DFT results

formula  case  theory  Wiberg bond order from Y to the ligand's O  Wiberg bond order from Y to hydroxide  lowest Wiberg bond order from Y to water  highest Wiberg bond order from Y to water
[Y(H3SiO4)(OH)(H2O)6]+ in water  square antiprismatic, singlet, ligand bound by 1 O, protonated at O ×3; ligand, in any protonation state: silicate  ωB97M-V/SMD//B3LYP-D4 with no outer waters  0.55  0.54  0.25  0.28